Calculated properties

When a single N-for-O substitution in a low-density model of amorphous InGaZnO$_4$ at 4.75 g/cm³ (threefold O site in the pristine host, with Ga at 1.83 Å, Zn at 2.00 Å and In at 2.06 Å) is calculated with DD-PBE0 (remark: a learned potential made the glass; not checked against measurements, and a related check on crystals missed; a single hole may be bound too weakly; one site in one model), the effective correlation energy U is 1.05 eV.